{"compound": "Cs2MoBr6", "space_group": "P-3m1", "method": "PBEsol", "magnetic moment per atom [Bohr magnetons per atom]": 0.22}
{"compound": "Ca2LaScCu2Se6", "space_group": "P-1", "system": "2:2 superlattice", "method": "r2SCAN", "average volume per atom [Å³ per atom]": 24.2}
{"compound": "LiNbFeSn", "space_group": "F-43m", "method": "r2SCAN", "cell length a [Å]": 6.120, "ρ_calc [g/cm3]": 7.951, "avg. NN distance r_NN [Å]": 2.650, "mean Nb–neighbor distance (8 nearest neighbors) [Å]": 2.650}
{"compound": "LaCeAu2Sb2Bi2", "space_group": "Pmm2", "system": "1:1 superlattice", "method": "MACE-MPA-0 (machine-learned potential)", "G_Hill [GPa]": 27.21, "VRH-averaged elastic modulus E [GPa]": 70.97, "max. Γ phonon freq. (computed cell) [1/cm]": 122.8, "Poisson's ratio from the Hill-averaged bulk and shear moduli": 0.304, "v_L (polycrystal) [km s⁻¹]": 3.066, "transverse wave speed c_T in a polycrystalline solid [km s⁻¹]": 1.626}